the reaction N2H4* + O* → NH2NH* + OH* on Ru(0001) precovered with 9.8 O per nm² (1.02 nm² cell) was studied in rev-vdW-DF2 (remark: the layer rearranges into a higher form than its reference, and a lower one may exist), where its d(N–H) at the transition state for the bond being cleaved equals 1.39 Å, its forming H-O bond distance at the TS equals 1.14 Å, its magnitude of the imaginary vibrational wavenumber at the saddle point, slab kept rigid equals 596 cm^-1, its Bader charge on the adsorbate in the transition state (net) equals -0.53 e and its ZPE difference between transition state and initial state equals -0.14 eV.
cod adsorbed on Pt(111) (cod: 1,5-cyclooctadiene) was studied in detailed balance with unit sticking on rev-vdW-DF2 (remark: this method missed its lab check on binding energies), where its desorption rate constant at 200 °C, log10(k/s⁻¹) equals -3.9, its desorption rate constant at 300 °C, log10(k/s⁻¹) equals 0.2 and its desorption rate constant at 400 °C, log10(k/s⁻¹) equals 3.0.